Calculated properties

r²SCAN-D4//ωB97X-D3(BJ) gives the reactant complex of the gas-phase reaction Hf(CH3O)3Cp + cyclo[OSiH2OSiH2OSiH2] → Hf(OSiH2OSiH2OSiH2(cyclo[CHCHCHCHCH]))(CH3O)3 (singlet; second reactant: a molecular model of a siloxane ring of three Si; surface modeled: silica) (remark: not checked against measurements) an enthalpy relative to the separated reactants at 298 K of -53.5 kJ mol⁻¹.